With r²SCANh, we obtain for vacancy-ordered double perovskite Rb2TiCl6 [Fm-3m] a calculated smallest direct gap of 3.288 eV.